First-principles data

r²SCAN+rVV10 run on amorphous Si0.61Mg0.39O1.61 (remark: a learned potential made the glass) finished: high-frequency relative permittivity (ε_∞) = 2.45, static dielectric constant = 6.22
r²SCAN+rVV10 run on amorphous (SiO2)0.48(PbO)0.52 (remark: a learned potential made the glass) finished: high-frequency relative permittivity (ε_∞) = 3.57, static dielectric constant = 12.8
r²SCAN+rVV10 run on amorphous Hf0.72Sr0.28OxNy (N/(N+O) = 0.18) (remark: a learned potential made the glass) finished: high-frequency relative permittivity (ε_∞) = 4.33, static dielectric constant = 18.7
r²SCAN+rVV10 run on amorphous Si0.56Al0.35Zr0.09OxNy (N/(N+O) = 0.34) (remark: a learned potential made the glass) finished: high-frequency relative permittivity (ε_∞) = 3.24, static dielectric constant = 8.37
r²SCAN+rVV10 run on amorphous Al0.54Y0.32Sr0.14O1.43 (remark: a learned potential made the glass) finished: high-frequency relative permittivity (ε_∞) = 3.14, static dielectric constant = 11.6
r²SCAN+rVV10 run on amorphous In0.41Si0.24Ga0.22Sn0.13O1.685 (remark: a learned potential made the glass) finished: high-frequency relative permittivity (ε_∞) = 3.58, static dielectric constant = 12.0
r²SCAN+rVV10 run on amorphous As11Sb50Se39 (remark: a learned potential made the glass) finished: high-frequency relative permittivity (ε_∞) = 16.5, static dielectric constant = 34.9
r²SCAN+rVV10 run on amorphous In0.72Sn0.22Zn0.06O1.58 (remark: a learned potential made the glass) finished: high-frequency relative permittivity (ε_∞) = 4.43, static dielectric constant = 16.6
r²SCAN+rVV10 run on amorphous Hf0.88Mg0.12O1.88 (remark: a learned potential made the glass) finished: high-frequency relative permittivity (ε_∞) = 4.23, static dielectric constant = 19.1
r²SCAN+rVV10 run on amorphous Ge39S22Sb12Se27 (remark: a learned potential made the glass) finished: high-frequency relative permittivity (ε_∞) = 11.1, static dielectric constant = 23.5
r²SCAN+rVV10 run on amorphous Zn0.38Ga0.37In0.25O1.31 (remark: a learned potential made the glass) finished: high-frequency relative permittivity (ε_∞) = 3.99, static dielectric constant = 14.1
r²SCAN+rVV10 run on amorphous Hf0.75Ti0.25O2 (remark: a learned potential made the glass) finished: high-frequency relative permittivity (ε_∞) = 4.67, static dielectric constant = 21.2
r²SCAN+rVV10 run on amorphous Al69Si31 oxide (remark: a learned potential made the glass) finished: high-frequency relative permittivity (ε_∞) = 2.62, static dielectric constant = 7.86
r²SCAN+rVV10 run on amorphous Ta0.62La0.38O2.12 (remark: a learned potential made the glass) finished: high-frequency relative permittivity (ε_∞) = 4.23, static dielectric constant = 21.5
r²SCAN+rVV10 run on amorphous Si49Al34Ca17 oxide (remark: a learned potential made the glass) finished: high-frequency relative permittivity (ε_∞) = 2.49, static dielectric constant = 6.40
r²SCAN+rVV10 run on amorphous Ta0.58La0.42O2.08 (remark: a learned potential made the glass) finished: high-frequency relative permittivity (ε_∞) = 4.22, static dielectric constant = 21.9